Hf5C4O (space group Immm)
functional: HSE06 hybrid DFT
atomic volume: 12.4 A^3/atom